DFT results

SCAN run on rhombohedral manganous oxide (R-3m) finished: maximum spin magnetic moment on a single atom = 4.445 μB [measured: ordered moment 4.7 μB (NaCl type, rhombohedrally distorted, for Mn)]
PBE run on orthorhombic NiCr2Mn2Ge4 (Cmce) finished: maximum spin magnetic moment on a single atom = 2.870 μB
r²SCAN run on Rb3FeSi2O7 (C2/c) finished: maximum spin magnetic moment on a single atom = 4.050 μB
LDA+U run on rhombohedral La2FeBiO6 (R-3) (remark: not the ground state) finished: maximum spin magnetic moment on a single atom = 4.292 μB
r²SCAN run on NaCuCoO2 (Pnma) finished: maximum spin magnetic moment on a single atom = 2.170 μB
PBE run on triclinic MnAlO3 (P-1), (001) in-plane biaxial strain of +2.4% finished: maximum spin magnetic moment on a single atom = 3.564 μB, E_strain = 11.72 meV/atom, mean biaxial stress (tension positive) = 8.223 GPa
SCAN run on CsMoF3 (Pm-3m), on the lattice of CsMnF3 finished: maximum spin magnetic moment on a single atom = 1.603 μB
r²SCAN run on trigonal EuAl2Si2 (P-3m1) finished: maximum spin magnetic moment on a single atom = 6.462 μB
PBE+U run on rhombohedral Li5CrF8 (R-3m) finished: maximum spin magnetic moment on a single atom = 2.910 μB
PBE+U run on LiFeHf2F11 (C2/m) finished: maximum spin magnetic moment on a single atom = 3.800 μB
r²SCAN run on VCrI6, sheet finished: maximum spin magnetic moment on a single atom = 2.913 μB
PBEsol0 run on tetragonal lithium hexafluoromolybdate(IV) (P4_2/mnm) finished: maximum spin magnetic moment on a single atom = 1.110 μB
PBE+U run on K2Na2V2O5 (P21/c) finished: maximum spin magnetic moment on a single atom = 1.850 μB
HSE06 run on Zn3NiBr8, sheet finished: maximum spin magnetic moment on a single atom = 1.609 μB
PBE run on hexagonal Ca3Mg3FeP4 (P6_3mc) finished: maximum spin magnetic moment on a single atom = 2.210 μB
PBE+U run on tetragonal GdCo9Ge2 (I4_1/amd) finished: maximum spin magnetic moment on a single atom = 7.000 μB
PBEsol run on tetragonal Bi2FeAlO6 (P4/mmm) (remark: doubtful) finished: maximum spin magnetic moment on a single atom = 1.921 μB
HSE06 run on orthorhombic LiFeNO4 (Pnma) (remark: not the ground state) finished: maximum spin magnetic moment on a single atom = 3.670 μB
PBE run on orthorhombic LuVSi2 (Cmmm) finished: maximum spin magnetic moment on a single atom = 0.870 μB
LDA run on monoclinic CdMn2O3 (C2/m), magnetic moments reversed on every other (010) plane finished: maximum spin magnetic moment on a single atom = 4.705 μB
r²SCAN run on Ag2MnGeO4 (Pc) finished: maximum spin magnetic moment on a single atom = 4.470 μB
PBE run on HfV3O8 (P-4m2) (remark: doubtful) finished: maximum spin magnetic moment on a single atom = 1.112 μB
PBE+U run on monoclinic AgVF4 (C2/c) finished: maximum spin magnetic moment on a single atom = 1.910 μB
r²SCAN run on tetragonal NaFeNbO4 (P4_322) finished: maximum spin magnetic moment on a single atom = 3.620 μB